Simulation summary

rhombohedral LaAlO3 (space group R-3c), Rh on La's site by DFT (r2SCAN) (remark: the spin is unsure) → local moment on the Rh atom (charge -1, in its PAW sphere) 0.82 μB, local moment on the Rh atom (charge -2, in its PAW sphere) 1.76 μB, local moment on the Rh atom (charge -3, in its PAW sphere) 1.01 μB